Simulation summary

Ir2GaAs (Pmn21), (101) surface by r2SCAN (remark: on the As side of (101), next to Ir) -> dissociative adsorption barrier of gas-phase CH$_{4}$ (r2SCAN) 0.85 eV, transition-state energy E$_{TS}$ for dissociative adsorption of CH$_{4}$ (r²SCAN) 0.85 eV, CH$_{4}$ dissociated-state energy with the fragments next to each other (r2SCAN meta-GGA) 0.59 eV
(001) Be$_{18}$Zr$_{19}$Te$_{18}$ surface (Pmm2) by r2SCAN (remark: on the Zr side of (001), next to Zr) -> dissociative adsorption barrier of gas-phase CH$_{4}$ (r2SCAN) 0.37 eV, ΔE‡_diss(CH$_{4}$*, r²SCAN) 0.63 eV, transition-state energy E$_{TS}$ for dissociative adsorption of CH$_{4}$ (r²SCAN) 0.37 eV, CH$_{4}$ dissociated-state energy with the fragments next to each other (r2SCAN meta-GGA) -0.79 eV
(001) LaB$_{2}$C$_{2}$ surface (P4/mbm) by r2SCAN (remark: on (001), C next to La, H to C and La) -> dissociative adsorption barrier of gas-phase CH$_{4}$ (r2SCAN) 1.07 eV, ΔE‡_diss(CH$_{4}$*, r²SCAN) 1.19 eV, transition-state energy E$_{TS}$ for dissociative adsorption of CH$_{4}$ (r²SCAN) 1.07 eV
Ba6ZrTi4TaN12 (P21/m), (100) surface by r2SCAN (remark: on (100), C next to Ba, H to Ba and N) -> dissociative adsorption barrier of gas-phase CH$_{4}$ (r2SCAN) 0.52 eV, ΔE‡_diss(CH$_{4}$*, r²SCAN) 0.64 eV, transition-state energy E$_{TS}$ for dissociative adsorption of CH$_{4}$ (r²SCAN) 0.52 eV
(010) CrB-type NiB surface by r2SCAN (remark: on (010), next to Ni) -> dissociative adsorption barrier of gas-phase CH$_{4}$ (r2SCAN) 1.54 eV, ΔE‡_diss(CH$_{4}$*, r²SCAN) 1.60 eV, transition-state energy E$_{TS}$ for dissociative adsorption of CH$_{4}$ (r²SCAN) 1.54 eV
(101) Ti$_{2}$Nb$_{3}$Al$_{2}$Si$_{2}$ surface (Pnma) by r2SCAN (remark: on (101), next to Nb and Ti) -> dissociative adsorption barrier of gas-phase CH$_{4}$ (r2SCAN) 0.18 eV, ΔE‡_diss(CH$_{4}$*, r²SCAN) 0.50 eV, transition-state energy E$_{TS}$ for dissociative adsorption of CH$_{4}$ (r²SCAN) 0.18 eV
(10$\bar{1}$1) YBe$_{2}$ surface (P6/mmm) by r2SCAN (remark: on (10−11), C next to Y, H to Be and Y) -> dissociative adsorption barrier of gas-phase CH$_{4}$ (r2SCAN) 0.73 eV, ΔE‡_diss(CH$_{4}$*, r²SCAN) 0.90 eV, transition-state energy E$_{TS}$ for dissociative adsorption of CH$_{4}$ (r²SCAN) 0.73 eV
(10$\bar{1}$0) Li$_{8}$GeO$_{6}$ surface (P6$_{3}$cm) by r2SCAN (remark: on (10−10), C next to Li, H to Li and O) -> dissociative adsorption barrier of gas-phase CH$_{4}$ (r2SCAN) 0.73 eV, ΔE‡_diss(CH$_{4}$*, r²SCAN) 0.88 eV, transition-state energy E$_{TS}$ for dissociative adsorption of CH$_{4}$ (r²SCAN) 0.73 eV
(0001) Y$_{5}$Ru$_{3}$ surface (P6$_{3}$/mcm) by r2SCAN (remark: on (0001), C next to Ru and Y, H to Ru) -> dissociative adsorption barrier of gas-phase CH$_{4}$ (r2SCAN) 0.26 eV, ΔE‡_diss(CH$_{4}$*, r²SCAN) 0.46 eV, transition-state energy E$_{TS}$ for dissociative adsorption of CH$_{4}$ (r²SCAN) 0.26 eV
(010) Y$_{2}$PaRu surface (Pnma) by r2SCAN (remark: on (010), next to Y) -> dissociative adsorption barrier of gas-phase CH$_{4}$ (r2SCAN) 0.47 eV, ΔE‡_diss(CH$_{4}$*, r²SCAN) 0.61 eV, transition-state energy E$_{TS}$ for dissociative adsorption of CH$_{4}$ (r²SCAN) 0.47 eV
(10$\bar{1}$0) Sc$_{3}$Hf$_{2}$Ge$_{3}$ surface (P6$_{3}$/mcm) by r2SCAN (remark: on the Sc side of (10−10), next to Sc) -> dissociative adsorption barrier of gas-phase CH$_{4}$ (r2SCAN) 0.25 eV, ΔE‡_diss(CH$_{4}$*, r²SCAN) 0.46 eV, transition-state energy E$_{TS}$ for dissociative adsorption of CH$_{4}$ (r²SCAN) 0.25 eV
(001) MgTiVO$_{4}$ surface (P4$_{1}$22) by r2SCAN (remark: on (001), next to V) -> dissociative adsorption barrier of gas-phase CH$_{4}$ (r2SCAN) 0.88 eV, ΔE‡_diss(CH$_{4}$*, r²SCAN) 1.14 eV, transition-state energy E$_{TS}$ for dissociative adsorption of CH$_{4}$ (r²SCAN) 0.88 eV
Ca2PaB6C6 (Pbam), (001) surface by r2SCAN (remark: on (001), C next to Pa, H to B and Pa) -> dissociative adsorption barrier of gas-phase CH$_{4}$ (r2SCAN) 0.55 eV, ΔE‡_diss(CH$_{4}$*, r²SCAN) 0.87 eV, transition-state energy E$_{TS}$ for dissociative adsorption of CH$_{4}$ (r²SCAN) 0.55 eV, CH$_{4}$ dissociated-state energy with the fragments next to each other (r2SCAN meta-GGA) -0.51 eV
(110) Sc$_{2}$RuGa surface (Fm$\bar{3}$m) by r2SCAN (remark: on (110), C next to Sc, H to Ru and Sc) -> dissociative adsorption barrier of gas-phase CH$_{4}$ (r2SCAN) 0.35 eV, ΔE‡_diss(CH$_{4}$*, r²SCAN) 0.50 eV, transition-state energy E$_{TS}$ for dissociative adsorption of CH$_{4}$ (r²SCAN) 0.35 eV
(110) NbNi$_{4}$Cu$_{4}$InGa$_{6}$ surface (P$\bar{4}$3m) by r2SCAN (remark: on the NbNi2Cu2InGa2 side of (110), C next to Nb, H to Nb and Ni) -> dissociative adsorption barrier of gas-phase CH$_{4}$ (r2SCAN) 0.28 eV, ΔE‡_diss(CH$_{4}$*, r²SCAN) 0.64 eV, transition-state energy E$_{TS}$ for dissociative adsorption of CH$_{4}$ (r²SCAN) 0.28 eV
(211) α-RhBi$_{4}$ surface by r2SCAN (remark: on (211), next to Rh) -> dissociative adsorption barrier of gas-phase CH$_{4}$ (r2SCAN) 0.73 eV, ΔE‡_diss(CH$_{4}$*, r²SCAN) 0.92 eV, transition-state energy E$_{TS}$ for dissociative adsorption of CH$_{4}$ (r²SCAN) 0.73 eV, CH$_{4}$ dissociated-state energy with the fragments next to each other (r2SCAN meta-GGA) 0.49 eV
(0001) Sr$_{2}$Ca$_{3}$V$_{3}$O$_{13}$ surface (P6$_{3}$/m) by r2SCAN (remark: on (0001)) -> dissociative adsorption barrier of gas-phase CH$_{4}$ (r2SCAN) 0.00 eV
(101) Rh$_{2}$GaAs surface (Pmn2$_{1}$) by r2SCAN (remark: on the As side of (101), next to Rh) -> dissociative adsorption barrier of gas-phase CH$_{4}$ (r2SCAN) 1 eV, transition-state energy E$_{TS}$ for dissociative adsorption of CH$_{4}$ (r²SCAN) 1.00 eV, CH$_{4}$ dissociated-state energy with the fragments next to each other (r2SCAN meta-GGA) 0.89 eV
HfNi5Pt5ZnAl8 (I-4), (120) surface by r2SCAN (remark: on (120), C next to Hf, H to Hf and Ni) -> dissociative adsorption barrier of gas-phase CH$_{4}$ (r2SCAN) 0.47 eV, ΔE‡_diss(CH$_{4}$*, r²SCAN) 0.83 eV, transition-state energy E$_{TS}$ for dissociative adsorption of CH$_{4}$ (r²SCAN) 0.47 eV, CH$_{4}$ dissociated-state energy with the fragments next to each other (r2SCAN meta-GGA) -0.13 eV
(01$\bar{1}$2) ScAlO$_{3}$ surface (R$\bar{3}$) by r2SCAN (remark: on (01−12), C next to Sc, H to O and Sc) -> dissociative adsorption barrier of gas-phase CH$_{4}$ (r2SCAN) 0.70 eV, ΔE‡_diss(CH$_{4}$*, r²SCAN) 0.99 eV, transition-state energy E$_{TS}$ for dissociative adsorption of CH$_{4}$ (r²SCAN) 0.70 eV
(100) FePt$_{5}$I$_{12}$ surface (I$\bar{4}$m2) by r2SCAN (remark: on (100), next to Pt) -> dissociative adsorption barrier of gas-phase CH$_{4}$ (r2SCAN) 0.64 eV, transition-state energy E$_{TS}$ for dissociative adsorption of CH$_{4}$ (r²SCAN) 0.64 eV, CH$_{4}$ dissociated-state energy with the fragments next to each other (r2SCAN meta-GGA) -0.04 eV
(103) LaBe$_{2}$Ge$_{2}$ surface (I4/mmm) by r2SCAN (remark: on (103), C next to Be, H to Be and Ge) -> dissociative adsorption barrier of gas-phase CH$_{4}$ (r2SCAN) 1.38 eV, ΔE‡_diss(CH$_{4}$*, r²SCAN) 1.56 eV, transition-state energy E$_{TS}$ for dissociative adsorption of CH$_{4}$ (r²SCAN) 1.38 eV
(0001) Li$_{8}$ThO$_{6}$ surface (R$\bar{3}$) by r2SCAN (remark: on (0001), C next to Li, H to O) -> dissociative adsorption barrier of gas-phase CH$_{4}$ (r2SCAN) 0.90 eV, ΔE‡_diss(CH$_{4}$*, r²SCAN) 0.99 eV, transition-state energy E$_{TS}$ for dissociative adsorption of CH$_{4}$ (r²SCAN) 0.90 eV, CH$_{4}$ dissociated-state energy with the fragments next to each other (r2SCAN meta-GGA) 0.77 eV
Y3NiAlO7 (P63), (11-20) surface by r2SCAN (remark: on (11−20), C next to Y, H to O) -> dissociative adsorption barrier of gas-phase CH$_{4}$ (r2SCAN) 0.74 eV, ΔE‡_diss(CH$_{4}$*, r²SCAN) 1.10 eV, transition-state energy E$_{TS}$ for dissociative adsorption of CH$_{4}$ (r²SCAN) 0.74 eV, CH$_{4}$ dissociated-state energy with the fragments next to each other (r2SCAN meta-GGA) 0.41 eV
Ba5P3 (Cmcm), (010) surface by r2SCAN (remark: on (010), C next to Ba, H to Ba and P) -> dissociative adsorption barrier of gas-phase CH$_{4}$ (r2SCAN) 0.83 eV, transition-state energy E$_{TS}$ for dissociative adsorption of CH$_{4}$ (r²SCAN) 0.83 eV